DFT results

hexagonal AgTi4SnC2 in P-6m2, in the MgTi4SnC2 lattice; r2SCAN+rVV10; electronic density of states near the Fermi level (within about 0.2 eV) 0.579 states/eV per atom